DFT results

| formula | case | method | remark | min. Al-O bond distance [Å] | longest Al–O bond [Å] | Al–O(ads) bond length [Å] |
|---|---|---|---|---|---|---|
| amorphous Al2O3 bearing 7.2 OH groups per square nanometer | surface Al atom (bonded to 4 O, and to O of the adsorbate; 2.4 Å below the adsorbate-free surface's top heavy atom) beside reacted CO2 (turned into CHO3 (with OH from the slab, on Al)), surface concentration Γ = 0.90 nm⁻² | r2SCAN+rVV10 | one small patch, and a learned potential made the glass; the surface is metastable, as it has a lower form; other products may be lower | 1.85 | 1.93 | 1.89 |